WHf3Te8 (P-6m2) by r²SCAN-L (remark: doubtful: it includes the strain energy of another functional's geometry) => energy of formation -0.6 eV per atom
AgGaBr2I2 (P1) by DFT (PBEsol) => static permittivity 6